Simulation summary

When Sb (A7, R-3m) at ambient pressure is measured, a = 4.308 Å (298 K, hexagonal axes). When Sb (metallic, hexagonal, R-3m) at ambient pressure is measured, the density is 6.684 g/cm³. Calculations on rhombohedral elemental antimony (at 1 GPa) with DFT (PBEsol) yield an a of 4.302 Å, a c lattice constant of 10.94 Å, a density of 6.916 g cm⁻³, an average nearest-neighbor distance of 2.917 Å, a shortest Sb–neighbor distance in the first coordination shell of 2.917 Å and a longest Sb bond length in the first coordination shell of 2.917 Å. Calculations on CsCl-type LaCd (space group Pm-3m, #221) (at 1 GPa) with PET-OMAD-S (machine-learned potential) yield an elastic tensor component C11 of 40.89 GPa, an elastic tensor component C12 of 54.30 GPa and an elastic tensor component C44 of 26.36 GPa. With DFT-LDA, we obtain for CdCl2-type cadmium dibromide a cell volume per atom of 27.0 Å³ per atom. Calculations on B2 ScRu (space group Pm-3m) (-1% biaxial strain in the (001) plane) with r2SCAN meta-GGA yield a basal-plane ρλ of 6.520 10⁻¹⁶ Ω m², an out-of-plane (c-axis) ρλ product of 6.659 10⁻¹⁶ Ω m², a total energy per atom referenced to zero strain of 2.725 meV/atom and an average in-plane stress (tensile positive) of -2.798 GPa.